Formula & Case & Functional & Remark & Mean ICOHP of the intact back bonds to Sr, Ti before the modification (surface O bonded to 1 H of the added atoms) [eV] & Mean ICOHP of the intact back bonds to Sr, Ti after the modification (surface O bonded to 1 H of the added atoms) [eV] \\
\hline
tetragonal SrTiO$_3$(001) (TiO$_2$ termination), clean at the outset, carrying 5.0 adsorbed HBr per nm² & in-plane supercell area: 1.21 nm2 & r2SCAN+rVV10 & a rebuilt layer, which a real surface needn't reach; from a provisional projection & -2.95 & -1.73 \\